r2SCAN-L run on Rh9WCr2 (P-3m1) finished: density of states within about 0.4 eV of the Fermi level = 0.952 states/eV per atom, spin polarisation near the Fermi level = 30.30 %, largest spin moment on one atom = 2.491 μB
r2SCAN+D3(BJ)-ATM run on PdRb2O2 (Cmc2_1) finished: formation energy = -1.1 eV per atom
PET-MAD-S 1.6+D3(BJ) (machine-learned potential) run on TeSe2 (C2) (remark: doubtful: it relaxed to a cell whose proportions differ from the given one's by over 8%) finished: formation energy = 0.0 eV per atom
HSE06 run on NiCu2W (Pmmm) finished: bulk modulus = 199 GPa
WC run on MgHgSeTe (Cm) (remark: doubtful: it includes the strain energy of another functional's geometry) finished: formation energy = -0.6 eV per atom
r2SCAN run on In6GaP2As5 (R3m) finished: calculated smallest direct gap = 0.228 eV
r2SCAN run on GaCa3O (Pm-3m), biaxial ε∥ = -1.6%, (001) plane finished: shortest distance from Ga to its first shell of neighbours = 3.322 Å
SG4 run on SnV (I4/mmm) finished: volume = 19 Å³ per atom